The reaction O-H* + AlCl3 → O-AlCl2* + HCl (first ligand exchange) on Si(100)-(2×1) with one Si–OH and one Si–H on every dimer (same-side OH ordering along the row) (1.18 nm² supercell) was studied in transition-state theory on HSE06-D3(BJ)//r2SCAN+rVV10 with a CCSD(T) cluster correction (remark: r2SCAN+rVV10 missed its lab check on barriers), where its base-10 logarithm of the forward reaction rate constant (s⁻¹) from the adsorbed complex at 100 °C equals -0.7, its base-10 logarithm of the forward reaction rate constant (s⁻¹) from the adsorbed complex at 200 °C equals 2.1, its base-10 logarithm of the forward reaction rate constant (s⁻¹) from the adsorbed complex at 300 °C equals 3.9 and its base-10 logarithm of the forward reaction rate constant (s⁻¹) from the adsorbed complex at 400 °C equals 5.2.

Within transition-state theory on r2SCAN+rVV10, the reaction PH2* → PH* + H* (decomposition of an adsorbed fragment; the group's H moves to a surface Si atom that is two bonds from its site, and its P atom bonds to a surface Si atom that is two bonds from its site) at the two atoms of one dimer (Si-PH2 and Si-H) on Si(001)-2×1 surface with a single subsurface P atom beneath the reactive site, otherwise clean (2.36 nm² surface cell) (remark: this method missed its lab check on barriers; a bare dimer is flat rather than buckled in some state) is found to have a log10(k/s⁻¹) at 400 °C of 8.1, a log10(k/s⁻¹) at 600 °C of 9.1, a log10(k/s⁻¹) at 800 °C of 9.8 and a log10(k/s⁻¹) at 1000 °C of 10.2.

Within transition-state theory on r2SCAN+rVV10, the reaction O-H* + O-TiCl3* → (O)2TiCl2* + HCl (later ligand exchange; following O-H* + TiCl4 → O-TiCl3* + HCl; the grafted Ti is bonded to one O and one OH of the surface) on OH-terminated anatase TiO₂(001) with 4.7 terminal OH groups per nm² (1.28 nm² surface cell) (remark: this method missed its lab check on barriers) is found to have a log10(k/s⁻¹) at 100 °C of 7.4, a log10(k/s⁻¹) at 200 °C of 8.6, a log10(k/s⁻¹) at 300 °C of 9.3 and a log10(k/s⁻¹) at 400 °C of 9.9.

The etch step (*N)2(*NH)Si(SH) + HF(g) + H2O(g) → (*N)2(*NH)SiF + H2O(g) + H2S(g) (HF replacing SH, with H2O as the proton's relay) on NH₂/NH-terminated β-Si₃N₄(0001) (6.0 NH₂/nm², 6.0 NH/nm²) (1.50 nm² surface cell) was studied in transition-state theory on RPBE//r2SCAN+rVV10 (remark: r2SCAN+rVV10 missed its lab check on barriers; a barrierless path may exist; a higher saddle may lie on the way; a lower adsorbed state, with the proton already passed, may exist), where its log10 k (k in s⁻¹, reaction from the adsorbed state, 25 °C) equals -19.7, its log10 k (k in s⁻¹, reaction from the adsorbed state, 250 °C) equals -5.9 and its log10 k (k in s⁻¹, reaction from the adsorbed state, 600 °C) equals 1.5.

Within transition-state theory on r2SCAN+rVV10, the reaction HfCl3* → HfCl2* + Cl* (further dissociation; following HfCl4 → HfCl3* + Cl*; the grafted Hf is bonded to two O of the surface) on bare monoclinic ZrO2(-111) (1.33 nm² cell) (remark: not checked against measurements) is found to have a log10(k/s⁻¹) at 100 °C of 2.6, a log10(k/s⁻¹) at 200 °C of 4.7, a log10(k/s⁻¹) at 300 °C of 6.1 and a log10(k/s⁻¹) at 400 °C of 7.1.

The etch step *Cu + *H → CuH(g) (the Cu is an adatom, and takes H from the terrace) on Cu(100) with a terrace H coverage of 1.0 nm⁻² (1.01 nm² surface cell) was studied in transition-state theory on rev-vdW-DF2//r2SCAN+rVV10 (remark: not checked against measurements; a higher saddle may lie on the way; the products lie above the transition state), where its log10(k/s⁻¹) for barrier crossing at 25 °C equals 9.2, its log10(k/s⁻¹) for barrier crossing at 250 °C equals 10.8 and its log10(k/s⁻¹) for barrier crossing at 600 °C equals 11.7.

The reaction O-Sn(NMe2)3* → O-SnH(NMe2)2* + MeN=CH2 (β-hydride elimination; following O-H* + Sn(NMe2)4 → O-Sn(NMe2)3* + HNMe2; the grafted Sn is bonded to one O of the surface) on OH-terminated α-cristobalite SiO₂(101), 4.9 single SiOH/nm² (1.63 nm² surface cell) was studied in transition-state theory on ωB97M-V//r2SCAN+rVV10 (remark: not checked against measurements), where its log10(k/s⁻¹) at 100 °C equals -17.8, its log10(k/s⁻¹) at 200 °C equals -11.3, its log10(k/s⁻¹) at 300 °C equals -7.0 and its log10(k/s⁻¹) at 400 °C equals -4.0.

The reaction Ru(dmbd)(CO)3 → C9H9O3Ru* + H* (dissociative adsorption; dmbd = 2,3-dimethylbutadiene) on Ru(0001), with a quarter layer of O in hcp hollows (2×2) (1.01 nm² cell) was studied in transition-state theory on rev-vdW-DF2//r2SCAN+rVV10 (remark: r2SCAN+rVV10 missed its lab check on barriers; a higher saddle may lie on the way), where its log10 of the surface reaction rate constant in s⁻¹, starting from the adsorbed state, at 100 °C equals -8.8, its log10 of the surface reaction rate constant in s⁻¹, starting from the adsorbed state, at 200 °C equals -4.2, its log10 of the surface reaction rate constant in s⁻¹, starting from the adsorbed state, at 300 °C equals -1.1 and its log10 of the surface reaction rate constant in s⁻¹, starting from the adsorbed state, at 400 °C equals 1.0.